Computed values

| Compound | Symmetry | Case | Theory | Result | observed |
|---|---|---|---|---|---|
| B1 Ga1 N2 | P21, No. 4 | - | r2SCAN | ΔHf -0.76 eV atom⁻¹ | - |
| copper vanadium oxide Cu3VO6 | C2/m, No. 12 | - | r2SCAN | volumetric mass density 5.30 g/cm3; signed distance to the hull of all other phases (positive above) 54 meV atom⁻¹; cohesive energy 4.63 eV atom⁻¹ | - |
| lithium iodide LiI | Fm-3m, No. 225 | - | diffusion Monte Carlo on cohesion (with LDA's fixed nodes, against r2SCAN) | ΔE_coh (DMC − DFT) 0.11 eV atom⁻¹ | - |
| barium beryllium nitride Ba2BeN2 | C2/m, No. 12 | - | HSE06 | calculated VBM–CBM gap 1.74 eV | - |
| spinel ZnGa2O4 | Fd-3m, No. 227 | spin-paired calculation | r2SCAN | volumetric mass density 6.18 g/cm3; cohesive energy 4.66 eV atom⁻¹ | ZnGa2O4 (spinel, Fd-3m): density = 6.08 g/cm³ (X-ray density) |
| bismuth protactinium chloride BiPaCl8 | Pnma, No. 62 | - | rev-vdW-DF2 | net magnetic moment μ 0.00 μ_B/atom | - |
| Mn5PdPt4 intermetallic | P4/m, No. 83 | - | r2SCAN | ΔHf -0.72 eV atom⁻¹ | - |
| Mn9FeZnAl4B10 | Amm2 | - | r2SCAN | compression modulus 147 GPa | - |
| B2 C1 S2 Si1 | R3m, No. 160 | scheme: MBD, parts: layers | HSE06+TS (on r2SCAN+rVV10's structures) | HSE06 exfoliation energy E_exf with TS dispersion correction 25.8 meV/Å² | - |
| (0001) As2 Ba3 O8 surface | R-3m, No. 166 | - | r2SCAN | surface energy 0.51 J/m2 | - |
| scandium titanium vanadium nitride ScTiVN3 | P3m1, No. 156 | - | r2SCAN | volumetric mass density 5.20 g/cm3; signed distance to the hull of all other phases (positive above) 24 meV atom⁻¹; cohesive energy 6.43 eV atom⁻¹; density of states at the Fermi level 0.10 per eV per atom | - |
| B1 Cl1 K4 N2 | Cmmm, No. 65 | spin-paired calculation | r2SCAN | ΔHf -0.91 eV atom⁻¹ | - |
| Al1 Ge3 N5 | C2/m, No. 12 | - | r2SCAN | ΔHf -0.42 eV atom⁻¹ | - |
| copper arsenide CuAs2 | P21/c, No. 14 | gap: HSE06, wavelength: 589, thickness: 500 | r2SCAN with independent particles and HSE06's gap | spread in the absorption edge across light polarizations 0.29 eV; optical absorption coefficient α at 589 nm 33.71 per μm; maximum theoretical power conversion efficiency (PCE) of a solar absorber layer 500 nm thick 28.2 %; independent-particle electronic dielectric constant 16.41 | - |
| iron cobalt boride Fe2Co2B | Pmmn, No. 59 | - | r2SCAN | signed distance to the hull of all other phases (positive above) 26 meV atom⁻¹ | - |
| Co2Ni intermetallic | P-3m1, No. 164 | - | r2SCAN+rVV10 | maximum local magnetic moment 1.92 μB; saturation magnetic polarisation Js 1.59 T; absolute value of the spin polarization at EF 68 %; E(lowest non-FM order) − E(FM) 58 meV per magnetic atom | - |
| (310) Ba1 O6 surface | C2/c, No. 15 | - | r2SCAN | surface energy 0.15 J/m2 | - |
| palladium silicide Pd2Si | I4/mmm, No. 139 | - | r2SCAN | volumetric mass density 8.71 g/cm3; cohesive energy 4.91 eV atom⁻¹; density of states at the Fermi level 0.357 per eV per atom | Pd2Si (hexagonal, large cell, P-62m): density = 9.46 g/cm³ |
| LaCo4Al intermetallic | Cmmm, No. 65 | (110) facet | r2SCAN | surface energy 1.58 J/m2 | - |
| strontium sulfide Sr4S3 | R-3m, No. 166 | - | r2SCAN | ΔHf -2.10 eV atom⁻¹ | - |
| Gd2Ni2O5 | P21/m | - | r2SCAN+U | volumetric mass density 7.86 g/cm3; signed distance to the hull of all other phases (positive above) 152 meV atom⁻¹ | - |
| Ba1 Ge2 O4 | P21/c, No. 14 | - | r2SCAN | cell volume per atom 17.7 Å³/atom | - |
| scandium germanide Sc6Ge | P21, No. 4 | - | the learned potential PET-MAD, at its own relaxed structure and not DFT's | mean atomic volume of the MLFF-optimized structure 23.14 Å³/atom; MLIP formation energy (MLIP-relaxed structures) -0.288 eV atom⁻¹; MLIP energy above competing phases (MLIP-relaxed structures) 70 meV atom⁻¹ | - |
| Cl1 O3 Sc1 Sr2 | P-421m, No. 113 | - | HSE06 | calculated minimum direct band gap 5.57 eV | - |